DFT results

transition-state theory on r2SCAN+rVV10 gives the reaction C3H4F3S* → C3H3F3 + S* + H* at a full inhibitor layer of CF3C2H4SH (bound by CF3C2H4SH + OH* → C3H4SF3* + H2O; 3.3 per nm²) on OH-terminated amorphous HfO2 (6.7 OH nm⁻²) (surface cell area 1.19 nm²) (remark: this method missed its lab check on layers' densities and losses; one patch of a glass that a learned potential made; the loss may only thin the layer; with estimated vibrations) a base-10 logarithm of the per-site net rate in s⁻¹ at 150 °C, assuming no competing reactions of -8.3, a base-10 logarithm of the per-site net rate in s⁻¹ at 250 °C, assuming no competing reactions of -4.3, a base-10 logarithm of the per-site net rate in s⁻¹ at 350 °C, assuming no competing reactions of -1.6 and a base-10 logarithm of the per-site net rate in s⁻¹ at 450 °C, assuming no competing reactions of 0.4.

transition-state theory on rev-vdW-DF2//r2SCAN+rVV10 predicts that the reaction Hf(MeCp)2Me(OMe) → C14H19HfO* + H* (by C-H scission; Hf(MeCp)2Me(OMe) = methoxo(methyl)bis(methylcyclopentadienyl)hafnium) at a full inhibitor layer of butanethiol (bound by BuSH → C4H9S* + ½ H2; 6.1 per nm²) on bare tungsten(110) (surface cell area 1.48 nm², p = 10 Pa) (remark: not checked against measurements; from a constrained structure, not a true saddle; with estimated vibrations) has an Arrhenius Ea of the reaction from the adsorbed state at 250 °C of 7.58 eV, a log10(k/s⁻¹) from the adsorbed state at 250 °C of -62.4 and a log10 of the reactive sticking coefficient at 250 °C of -77.5.

transition-state theory on rev-vdW-DF2//r2SCAN+rVV10 predicts that the reaction Ru(PhEt)(Et-chd) → RuC16H22(H)* (in which its Ru-C bond parts, with what it took from the surface in brackets; Ru(PhEt)(Et-chd) = (1-ethyl-1,4-cyclohexadiene)(ethylbenzene)ruthenium) on α-cristobalite SiO2(101) (Si-H coverage 4.9 nm⁻²) (surface cell area 1.63 nm², p = 10 Pa) (remark: this method missed its lab check on sticking probabilities; a lower path may exist; the product can fall back, so it assumes a further step that takes 1 s; with estimated vibrations) has a base-10 logarithm of the per-site net rate in s⁻¹ at 150 °C, assuming no competing reactions of -13.4, a base-10 logarithm of the per-site net rate in s⁻¹ at 250 °C, assuming no competing reactions of -11.0, a base-10 logarithm of the per-site net rate in s⁻¹ at 350 °C, assuming no competing reactions of -10.6 and a base-10 logarithm of the per-site net rate in s⁻¹ at 450 °C, assuming no competing reactions of -11.0.

optB88-vdW//r2SCAN+rVV10 gives the reaction Si-H* + Ru(PhEt)(Et-chd) → Si-Ru(PhEt)(Et-chd·H)* (Ru(PhEt)(Et-chd) = (1-ethyl-1,4-cyclohexadiene)(ethylbenzene)ruthenium) on (0001)-oriented 4H-SiC whose topmost Si atoms each carry one chemisorbed H (surface cell area 0.98 nm²) (remark: not checked against measurements; on the hexagonally stacked one of this polytype's two terraces) a reaction energy from the separated reactants to the adsorbed products, with the surface annealed of 0.33 eV.

rev-vdW-DF2//r2SCAN+rVV10 predicts that the reaction Ru(cymene)(chd) → Ru(cymene)* + chd* (Ru(cymene)(chd) = (1,3-cyclohexadiene)(p-cymene)ruthenium) at a full inhibitor layer of acetylacetone (enol) (bound by Hacac → C5H7O2* + ½ H2; 3.4 per nm²), less one molecule per cell, on bare TiN(100) (1.78 nm² cell) (remark: not checked against measurements; from a constrained structure, not a true saddle) has an apparent barrier (transition state vs. separated reactants) of 4.64 eV.

transition-state theory on optB88-vdW//r2SCAN+rVV10 predicts that the reaction Cl* + Hf(NEtMe)4 → NEtMe* + HfCl(NEtMe)3 (Hf(NEtMe)4 = tetrakis(ethylmethylamido)hafnium) on Si(100)-(2×1):Cl with one Cl per dimer atom (surface cell area 1.18 nm², p = 10 Pa) (remark: r2SCAN+rVV10 missed its lab check on sticking probabilities; a lower path may exist; an electron probably moves on adsorption; crowded by its periodic images) has a base-10 logarithm of the per-site net rate in s⁻¹ at 150 °C, assuming no competing reactions of -9.4, a base-10 logarithm of the per-site net rate in s⁻¹ at 250 °C, assuming no competing reactions of -8.5, a base-10 logarithm of the per-site net rate in s⁻¹ at 350 °C, assuming no competing reactions of -8.0 and a base-10 logarithm of the per-site net rate in s⁻¹ at 450 °C, assuming no competing reactions of -7.5.

rev-vdW-DF2//r2SCAN+rVV10 predicts that the reaction Ge-H* + MoOCl4 → Ge-(MoOCl4·H)* on Ge(100)-(2×1):H with one H per dimer atom (surface cell area 1.28 nm²) (remark: r2SCAN+rVV10 missed its lab check on barriers; a higher saddle may lie on the way) has an apparent barrier (transition state vs. separated reactants) of 0.06 eV.

transition-state theory on r2SCAN+rVV10 gives the reaction [C3H7O]* + Hf(NMe2)4 → NMe2* + [C3H7O]Hf(NMe2)3 (Hf(NMe2)4 = tetrakis(dimethylamido)hafnium) at a full inhibitor layer of isopropanol (bound by iPrOH → C3H7O* + ½ H2; 3.4 per nm²), less one molecule per cell, on bare copper(111) (surface cell area 1.48 nm², p = 10 Pa) (remark: not checked against measurements; from a constrained structure, not a true saddle; the products lie above the transition state; the top may be a constrained point on the way into the layer; with estimated vibrations) a base-10 logarithm of the per-site net rate in s⁻¹ at 150 °C, assuming no competing reactions of -5.5, a base-10 logarithm of the per-site net rate in s⁻¹ at 250 °C, assuming no competing reactions of -5.5 and a base-10 logarithm of the per-site net rate in s⁻¹ at 350 °C, assuming no competing reactions of -5.4.

transition-state theory on optB88-vdW//r2SCAN+rVV10 predicts that the reaction Mo(C6H6)(C6H6·H)* + H2 → Mo(C6H6·H)(H2)* + C6H6 (with the co-reactant's H-H bond parted) on O-Mo(C6H6)(C6H6·H)*-decorated amorphous Ta2O5 (4.7 OH per nm²), made by O-H* + Mo(C6H6)2 → O-Mo(C6H6)(C6H6·H)* (surface cell area 1.27 nm², p = 10 Pa) (remark: not checked against measurements; a lower path may exist; from a constrained structure, not a true saddle; one patch of a glass that a learned potential made; the slab has a lower form; with estimated vibrations) has an Arrhenius Ea of the reaction from the adsorbed state at 250 °C of 0.98 eV, a log10(k/s⁻¹) from the adsorbed state at 250 °C of 2.1 and a log10 of the reactive sticking coefficient at 250 °C of -10.4.

transition-state theory on ωB97M-V//r2SCAN+rVV10 gives the reaction [C8H17O3P]H* + Hf(NMe2)4 → [C8H17O3P]Hf(NMe2)3* + HNMe2 (Hf(NMe2)4 = tetrakis(dimethylamido)hafnium) at a full inhibitor layer of octylphosphonic acid (bound by OctPO3H2 + NH2* → PC8H18O3* + NH3; 4.3 per nm²), less one molecule per cell, on amorphous Si3N4 surface with 4.3 NH2 nm⁻² and 4.3 NH nm⁻² (surface cell area 1.16 nm², p = 10 Pa) (remark: not checked against measurements; from a constrained structure, not a true saddle; its edge-sharing tetrahedra may be unusually reactive; one patch of a glass that a learned potential made; the reference layer relaxed to a lower form; the slab has a lower form; with estimated vibrations) a base-10 logarithm of the per-site net rate in s⁻¹ at 150 °C, assuming no competing reactions of -10.2, a base-10 logarithm of the per-site net rate in s⁻¹ at 250 °C, assuming no competing reactions of -9.6 and a base-10 logarithm of the per-site net rate in s⁻¹ at 350 °C, assuming no competing reactions of -9.1.

r2SCAN+rVV10 predicts that MoOCl4 adsorbed on H-covered Ru(0001) (1 ML, fcc sites) (surface cell area 1.01 nm²) (remark: crowded by its periodic images; the adsorbed molecule is an ion) has a minimum Cl(molecule)–Ru(surface) distance of 3.47 angstrom and a net Bader charge of the adsorbed molecule of -0.50 e.

r2SCAN+rVV10 gives an inhibitor layer of butylphosphonic acid (bound by BuPO3H2 + OH* → PC4H10O3* + H2O) on non-crystalline RuO2 skin on Ru(0001) carrying 3.8 OH groups per nm² (native oxide of ruthenium, modelled) (surface cell area 1.57 nm²) (remark: this method missed its lab check on layers' densities and losses; one patch of a glass that a learned potential made; sensitive to the site) a reaction energy per molecule for raising the grafting density from 0 to 0.6 nm⁻² of -1.86 eV.

transition-state theory on ωB97M-V//r2SCAN+rVV10 gives the reaction Ru(PhEt)(Et-chd) → Ru(PhEt)* + Et-chd (Ru(PhEt)(Et-chd) = (1-ethyl-1,4-cyclohexadiene)(ethylbenzene)ruthenium) on amorphous Al2O3 with 7.2 F per nm² (1.11 nm² cell, gas at 10 Pa) (remark: r2SCAN+rVV10 missed its lab check on sticking probabilities; a higher saddle may lie on the way; a lower path may exist; crowded by its periodic images; one patch of a glass that a learned potential made; the saddle may be that of another motion; the slab has a lower form) an Arrhenius Ea of the reaction from the adsorbed state at 250 °C of 2.18 eV, a log10(k/s⁻¹) from the adsorbed state at 250 °C of -5.4, a log10 of the reverse rate constant in s⁻¹ at 250 °C of 8.5 and a log10 of the reactive sticking coefficient at 250 °C of -10.7.

transition-state theory on optB88-vdW//r2SCAN+rVV10 predicts that the reaction MoCl5 → MoCl4* + Cl* at a full inhibitor layer of FC6H4NH2 (bound by FC6H4NH2 → C6H5NF* + ½ H2; 2.6 per nm²), less one molecule per cell, on bare molybdenum(110) (surface cell area 1.54 nm², p = 10 Pa) (remark: not checked against measurements; its electronic state is in doubt; the product can fall back, so it assumes a further step that takes 1 s; with estimated vibrations) has a base-10 logarithm of the per-site net rate in s⁻¹ at 250 °C, assuming no competing reactions of -0.4, a base-10 logarithm of the per-site net rate in s⁻¹ at 400 °C, assuming no competing reactions of -0.3 and a base-10 logarithm of the per-site net rate in s⁻¹ at 550 °C, assuming no competing reactions of -0.2.

transition-state theory on rev-vdW-DF2//r2SCAN+rVV10 gives butanethiol adsorbed on clean NiAl (110) facet (surface cell area 0.92 nm²) (remark: not checked against measurements) an Arrhenius activation energy for molecular desorption (250 °C) of 0.73 eV, a common logarithm of k_des in s⁻¹ for the molecularly adsorbed species leaving intact at 150 °C of 8.9, a common logarithm of k_des in s⁻¹ for the molecularly adsorbed species leaving intact at 250 °C of 10.6, a common logarithm of k_des in s⁻¹ for the molecularly adsorbed species leaving intact at 350 °C of 11.7 and a common logarithm of k_des in s⁻¹ for the molecularly adsorbed species leaving intact at 450 °C of 12.5.

HSE06-D3(BJ)//r2SCAN+rVV10 predicts that the reaction Ru(tmm)(CO)3 → Ru(tmm)(CO)2* + CO (Ru(tmm)(CO)3 = tricarbonyl(trimethylenemethane)ruthenium) at a full inhibitor layer of aniline (bound by aniline + OH* → C6H6N* + H2O; 2.7 per nm²) on OH-terminated a-MoO3 (4.1 OH/nm²) as a model for molybdenum native oxide (surface cell area 1.46 nm²) (remark: not checked against measurements; a structure isn't fully relaxed; one patch of a glass that a learned potential made) has a net reaction energy with reactants and products at infinite separation of 0.76 eV.